unsupported 6-cation-layer (010) slab cleaved from ferroelectric o-HfO2 (Pca21), P ∥ c, 1 × (O → NH) per face, 26 Å² cell by r²SCAN on r²SCAN+rVV10 geometries (remark: not checked against measurements; sensitive to the arrangement of H) -> magnitude of the difference between its faces' vacuum levels 0.00 eV
melt-quenched amorphous InGaZnO4 (quench rate 3 K/ps), O atom (neighbours Zn at 1.92 Å (which has 4 O), In at 2.06 Å (6 O), In at 2.16 Å (6 O); 2.36 Å from the defect) at interstitial H (charge 0; as H on metal; nearest metals Zn at 1.7 Å, Ga at 2.1 Å, Ga at 2.6 Å, In at 2.9 Å and In at 3.3 Å) by r2SCAN meta-GGA (remark: a learned potential made the glass; the structure isn't a minimum in HSE06; this form is never the stable one in HSE06) -> net s spin on the atom (in its PAW sphere) 0.006 electrons, net p spin on the atom (in its PAW sphere) 0.133 electrons
formation of HF and Si(OH)3(NH2) from NH3 and SiF(OH)3 in aqueous solution, 1 M undissociated species in pure water, implicit solvent only by r²SCAN-D4/SMD//B3LYP-D4 (remark: checked against only a few measurements; the continuum hydrates HF too weakly) -> Gibbs energy of reaction at 25 °C 83.5 kJ/mol
reaction Mo(CH2CHCH2)Cp(CO)2* + O* → Mo(cyclo[CCHCHCHCH])(CH2CHCH2)(CO)2* + OH* on Mo(111) by rev-vdW-DF2 (remark: this method missed its lab check; a lower minimum lies just before the saddle) -> activation barrier from the separately adsorbed reactants 0.38 eV
cubic Dy2O3, magnesium substituting for dysprosium (Mg(Dy)), site 8a, first coordination shell 6 × O, average site–O distance 2.28 Å by HSE06 hybrid DFT (remark: not checked against measurements) -> highest stable charge 3 e, lowest stable charge -1 e
amorphous Al2O3 with 7.2 OH per nm², MoOF4 adsorbed on a full inhibitor layer of aniline (bound by aniline + OH* → C6H6N* + H2O; 4.5 per nm²), less one molecule per cell,, 1.11 nm² cell, gas at 10 Pa by transition-state theory on rev-vdW-DF2//r²SCAN+rVV10 (remark: not checked against measurements; one patch of a glass that a learned potential made; the adsorbed precursor has a lower state, perhaps behind a barrier; the slab has a lower form; with estimated vibrations) -> log10 of the equilibrium fractional coverage by the intact molecule, ignoring reactions (400 °C) -7.8
hydroxylated (001) surface of monoclinic ZrO2 with 7.5 bridging OH groups per nm², Cl atom (in Cl3Hf; bonded to Hf, and to Zr of the surface; accepting an H bond from O) of the adsorbed product of the step O-H* + HfCl4 → O-HfCl3* + HCl, surface concentration Γ = 0.93 nm⁻² by r²SCAN on r²SCAN+rVV10 geometries (remark: the product may have lower forms) -> Bader charge of Cl (ground state) -0.67 e, Bader charge of Cl (with the core hole, counting its charge) 0.04 e, adsorbate's gain of Bader electrons with the core hole (which overstates the charge transfer) 0.20
isolated Co adatom on Ru(0001) under 3% biaxial tensile strain by transition-state theory on r²SCAN+rVV10 (remark: not checked against measurements; the program warned about an electronic state) -> rate per path of hopping in the easiest direction (25 °C) 1.4e+08 s⁻¹, rate per path of hopping in the easiest direction (100 °C) 1.1e+09 s⁻¹, rate per path of hopping in the easiest direction (250 °C) 1.1e+10 s⁻¹, rate per path of hopping in the easiest direction (400 °C) 3.8e+10 s⁻¹
otherwise H-covered Si(001)-2×1 with rebonded SB steps, reaction SiHCl3(g) → SiHCl2* + Cl* (dissociative adsorption) at the two atoms of the upper terrace's last dimer (bare Si and bare Si), 4.73 nm² cell by HSE06-D3(BJ)//r²SCAN+rVV10 with a ωB97M-V cluster correction (remark: r2SCAN+rVV10 missed its lab check on barriers; a bare dimer is flat rather than buckled in some state) -> transition-state energy (relative to the separated reactants) -0.23 eV, reverse barrier 2.26 eV
amorphous In-Ga-Zn oxide (In:Ga:Zn = 5:1:3), In atom (bonded to 5 O at 2.10 to 2.17 Å), defect-free, quenched sample 2 by r2SCAN meta-GGA (remark: such values missed their lab check, which had only other elements; a learned potential made the glass) -> quadrupole coupling C_Q of ¹¹⁵In 276 MHz, field-gradient asymmetry η 0.28
low-cristobalite SiO2(101) carrying 4.9 single silanol (≡Si–OH) sites per nm², etch step (*O)3SiBr + HF(g) + H2O(g) → (*O)2SiBrF + *OH + H2O(g) (HF breaking the Si-O back bond, with H2O as the proton's relay), simulation box with 1.63 nm² in-plane area by r²SCAN+rVV10 -> change in the cell's outward dipole (after the step, with any gaseous product gone, from the surface before the step) 0.21 e Å
diffusion of the Ni self-interstitial along the coincidence interface of NiAl(110) with bcc Ta(110), matched at 2:3 surface cells, rotated by 0°, Ta strained by 0.1% and 0.1% by RPBE (remark: the same calculation in r2SCAN missed its lab check; an idealized interface; a path might leave an antisite behind; may depend on the cell's width) -> migration barrier (along [1-10]) 2.03 eV, migration barrier in the easiest direction minus the bulk's 0.24 eV, migration barrier in the easiest direction minus the bulk's, plus the segregation energy -2.66 eV
H3O⁺-assisted hydrolytic Si–C bond rupture in aqueous medium (Si(OH)3-CH2SiH3 cluster for SiC or SiCO), with 4 extra water molecules treated explicitly, 1 mol L⁻¹ etchant, direct pathway involving no adduct by ωB97M-V/C-PCM//B3LYP-D4 (remark: this method missed its lab check; probably too high, as the hydronium must stay beside the bond) -> Gibbs energy barrier at 25 °C (largest rise from the reactants or any minimum reached first) 156.8 kJ/mol, log10 of the Eyring rate per bond in s⁻¹ (25 °C, 1 mol/L of etchant) -14.7
Rh(111) whose terrace holds 4.0 Cl atoms per nm², etch step *RhCl + *Cl → RhCl2(g) (the Rh is an adatom, and takes Cl from the terrace), periodic surface cell, 0.99 nm² in area by r²SCAN+rVV10 (remark: r2SCAN+rVV10's magnetism here may be an artefact) -> zero-point correction to the activation barrier -0.01 eV
Al(Me-amd)I adsorbed on Al/Sc-terminated Al3Sc(111), Me-amd: N,N'-dimethylacetamidinate by rev-vdW-DF2 -> shortest bond from adsorbate Al to surface Al 2.75 Å, shortest bond from adsorbate Al to surface Sc 3.03 Å, shortest bond from adsorbate I to surface Sc 3.07 Å, longest Al-N bond length within the adsorbate 1.94 Å, longest C-N bond length within the adsorbate 1.44 Å, Al-C bond length within the adsorbate 2.35 Å
Nb2AlC MAX phase (P63/mmc), averaged over orientations, single crystal with fully diffuse surfaces by r²SCAN + a Boltzmann size-effect model (remark: not checked against measurements; its bulk resistivity comes from a calculation that missed its lab check) -> square-wire resistivity at 295 K (5 nm wide) 74.2 μΩ cm, square-wire resistivity at 295 K (10 nm wide) 50.4 μΩ cm, square-wire resistivity at 295 K (20 nm wide) 38.5 μΩ cm, square-wire resistivity at 295 K (50 nm wide) 31.6 μΩ cm